Calculated properties

We ran r2SCAN+rVV10 on the ligand transfer F* + Sn(acac)2 → acac* + SnF(acac), which hands acac to a top Al atom (originally bonded to 2 O and 2 F) on F-covered amorphous Al2O3 (7.2 F atoms/nm²) (surface unit cell of 1.11 nm²) (remark: one patch of a glass that a learned potential made; the surface is metastable, as it has a lower form) and found that its O-Al distance of the newly formed bond in the product is 1.83 Å.